At the ωB97X-D3(BJ) level, the pre-reaction complex in the gas-phase reaction of WCl5 with SiF(OH)(OSiH3)2 to give W(OSiF(OSiH3)2)Cl4 and HCl (doublet; second reactant: a molecular model of a silanol beside a fluoride; surface modeled: silica) shows a length of the W–Cl bond that is cleaved in the reaction of 2.31 angstrom, a Mayer bond order for the tungsten–chlorine bond that undergoes cleavage in the reaction of 1.06, a length of the H–O bond that is cleaved in the reaction of 0.97 angstrom, a Mayer bond order for the hydrogen–oxygen bond that undergoes cleavage in the reaction of 0.89, a W-O internuclear distance for the bond formed in going from reactants to products of 2.20 angstrom and a Mayer bond order of the new W–O bond made by the reaction of 0.37.

According to PBE0-D3(BJ)//ωB97X-D3(BJ), gaseous ZnMe(OEt) (name: ethoxo(methyl)zinc) (remark: not checked against measurements) has a vertical IE of 9.12 eV and an IP_ad of 8.73 eV.